First-principles data

Q: What does WC give for tetragonal GaMnGe (P4/nmm, no. 129) (+3.6% biaxial strain in the (001) plane)?
A: The mean atomic volume is 15 A^3/atom.

Task: estimate the HSE06+D3 result for monoclinic C3H3BrN2Se3 (P2_1/m, no. 11).
Answer: mean atomic volume 19 A^3/atom

Task: estimate the DFT-LDA result for rhombohedral CsBrF6 (R-3m, no. 166).
Answer: Hill shear modulus 9.20 GPa, Hill-averaged Young's modulus 24.85 GPa, second-order elastic constant C11 46.65 GPa, second-order elastic constant C12 21.23 GPa and second-order elastic constant C13 19.97 GPa

Task: estimate the PET-OMat-S (machine-learned potential) result for tetragonal Pb4MnS2Te3 (I4mm, no. 107).
Answer: formation enthalpy -0.3 eV per atom

Q: What does r2SCAN+D3(BJ) give for triclinic C14H14N4O6 (P-1, no. 2) (at 3 GPa) (remark: without LO-TO splitting)?
A: The highest-frequency Γ mode without LO–TO splitting is 3448 cm-1.

Task: estimate the HSE06+D3 result for triclinic C15H10O2 (P-1, no. 2) (at 1.5 GPa).
Answer: distance from carbon to the furthest atom in its first coordination sphere 1.477 Å and (V − V0)/V0 -9.001 %

Q: What does PET-OMat-S (machine-learned potential) give for tetragonal CoTi2 (I4/mmm, no. 139) (+2.4% uniaxial strain along [110], other dimensions held)?
A: The elastic strain energy is 5.317 meV/atom and the uniaxial stress (tension positive) is 4.925 GPa.

Task: estimate the r2SCAN meta-GGA result for orthorhombic ZnRb2Po2 (Ibam, no. 72).
Answer: formation enthalpy -0.9 eV per atom

Task: estimate the HSE06 hybrid DFT result for Au5Al3 (Cmmm) (on the lattice of Pt5Al3).
Answer: average DOS within approximately ±0.2 eV of the Fermi level 0.203 states/eV per atom

Task: estimate the r2SCAN meta-GGA result for tetragonal Au2Ni5Sb (I4/mmm, no. 139).
Answer: average DOS within approximately ±0.2 eV of the Fermi level 0.705 states/eV per atom, Hill shear modulus 50.94 GPa, Hill-averaged Young's modulus 139.9 GPa, second-order elastic constant C11 257.6 GPa, second-order elastic constant C12 123.1 GPa and second-order elastic constant C13 173.8 GPa

Task: estimate the LAK result for trigonal Al2Ti6O (P-3m1, no. 164) (remark: doubtful: it includes the strain energy of another functional's geometry).
Answer: formation enthalpy -0.9 eV per atom

Task: estimate the DFT-LDA result for hexagonal PdZrSi (P-62m, no. 189).
Answer: average DOS within approximately ±0.2 eV of the Fermi level 0.416 states/eV per atom and energy difference ΔE with respect to the Pnma phase 48.22 meV/atom

Q: What does rev-vdW-DF2 give for orthorhombic TiOCl (Pmmn, no. 59) (-0.75% uniaxial strain along [010])?
A: The elastic strain energy is 0.971 meV/atom and the uniaxial stress (tension positive) is -2.036 GPa.

Q: What does HSE06 hybrid DFT give for Ca6SnSiO2 (Fm-3m)?
A: The cell length a is 6.747 Å, the unit-cell parameter c is 9.543 Å, the density is 3.205 g/cm3 and the mean nearest-neighbor separation is 2.583 Å.

Task: estimate the GGA-PBEsol result for Hf2ZrSiO8 (P-42m).
Answer: mean atomic volume 10 A^3/atom

Q: What does DFT-LDA give for tetragonal ZnMn6GeN2 (P4/mmm, no. 123)?
A: The mean atomic volume is 10 A^3/atom.

Task: estimate the PET-MAD-S 1.6 (machine-learned potential) result for Ba2IrO4 (I4/mmm) (+1.6% biaxial strain in the (100) plane, other dimensions held).
Answer: elastic strain energy 5.712 meV/atom and ⟨σ∥⟩ (tension positive) 3.567 GPa

Task: estimate the HSE06+D3 result for triclinic Al2Si4Se11 (P-1, no. 2).
Answer: density 3.595 g/cm3, mean nearest-neighbor separation 2.267 Å, cell length a 6.449 Å, b 6.517 Å and unit-cell parameter c 12.94 Å

Task: estimate the HSE06 hybrid DFT result for Mg5Zn3S8 (Pm).
Answer: calculated electronic band gap 4.0 eV

Task: estimate the GGA-PBEsol result for Mg2Ga2Sn3 (P-1).
Answer: density 5.552 g/cm3, mean nearest-neighbor separation 2.852 Å, cell length a 3.374 Å, b 6.432 Å and unit-cell parameter c 8.228 Å

Q: What does vdW-DF-cx give for trigonal BaGe2Te3 (P-3m1, no. 164) (remark: doubtful: it includes the strain energy of another functional's geometry)?
A: The formation enthalpy is -0.6 eV per atom.

Task: estimate the DFT-LDA result for monoclinic SnAgGe2Te4 (P2/m, no. 10) (-0.75% uniaxial strain along [010]).
Answer: average DOS within approximately ±0.2 eV of the Fermi level 0.446 states/eV per atom

Task: estimate the GGA-PBEsol result for Sc5Rh4Cu (P4/mmm) (on the lattice of Sc5Co4Cu).
Answer: mean nearest-neighbor separation 2.687 Å and ⟨d⟩ from the Rh site to its 8 NNs 2.689 Å

Q: What does HSE06 hybrid DFT give for tetragonal Cu2MgI4 (I-42m, no. 121)?
A: The bulk modulus is 18 GPa.